DFT results

## rhombohedral ordered ZnSn0.5Ge0.5O3 (R3), gallium on the zinc site (3-fold site), 1 in 8
LDA results
unit-cell parameter a: 5.140 Å
cell length c: 13.66 Å
doped-site bond distance d_avg, averaged over the 3 nearest neighbours: 1.931 Å
relative change in mean atomic volume: 0.591 %

## trigonal MoSiC2 (P3m1), iron on the molybdenum site (site 1 of 2), 1 in 8
PBEsol results
unit-cell parameter a: 3.081 Å
cell length c: 10.89 Å
doped-site bond distance d_avg, averaged over the 4 nearest neighbours: 1.890 Å
relative change in mean atomic volume: -1.597 %

## hexagonal diamond Sn (P63/mmc)
PBEsol results
unit-cell parameter a: 4.599 Å
cell length c: 7.558 Å
theoretical density: 5.696 g/cm3
mean nearest-neighbour distance: 2.819 Å
shortest distance between non-H atoms: 2.819 Å
expt.: Sn (white, tetragonal, I41/amd): density 7.31 g/cm³ (298 K)

## tetragonal YPtGa3 (I-4m2)
r²SCAN results
unit-cell parameter a: 4.093 Å
cell length c: 10.81 Å

## tetragonal ZrCuSiAs (P4/nmm), tantalum on the zirconium site, 1 in 8
PBEsol results
unit-cell parameter a: 3.622 Å
cell length c: 9.525 Å
doped-site bond distance d_avg, averaged over the 8 nearest neighbours: 2.707 Å
relative change in mean atomic volume: -0.807 %

## rhombohedral In3Te4 (R-3m)
PBE+D3(BJ) results
unit-cell parameter a: 4.285 Å
cell length c: 39.90 Å
theoretical density: 6.711 g/cm3
mean nearest-neighbour distance: 2.950 Å
mean layer spacing: 13.30 Å
expt.: a = 4.27, c = 40.9 Å (hR7)

## triclinic Ge5Si7 (P1), antimony on the germanium site (site 5 of 5), 1 in 10
PBEsol results
unit-cell parameter a: 3.931 Å
cell parameter along the b axis: 6.871 Å
cell length c: 10.35 Å
doped-site bond distance d_avg, averaged over the 4 nearest neighbours: 2.581 Å
relative change in mean atomic volume: 1.638 %

## A-type Y2O3 (P-3m1), N substituting for O (6-fold site), 16.7% N
r²SCAN results
unit-cell parameter a: 3.686 Å
cell length c: 5.846 Å
doped-site bond distance d_avg, averaged over the 6 nearest neighbours: 2.582 Å
relative change in mean atomic volume: 1.588 %

## rhombohedral TiNbCN (R3m), manganese on the titanium site, 1 in 7
PBEsol results
unit-cell parameter a: 3.058 Å
cell length c: 15.03 Å
doped-site bond distance d_avg, averaged over the 6 nearest neighbours: 2.149 Å
relative change in mean atomic volume: -0.629 %

## CaF2 (Fm-3m)
PBEsol results
unit-cell parameter a: 5.418 Å
expt.: a = 5.463 Å (fluorite type)

## hexagonal Co2CuAg (P-6m2)
PBEsol results
unit-cell parameter a: 2.580 Å
cell length c: 17.24 Å

## monoclinic Si7C (Cm)
PBEsol results
unit-cell parameter a: 13.60 Å
cell parameter along the b axis: 3.625 Å
cell length c: 6.295 Å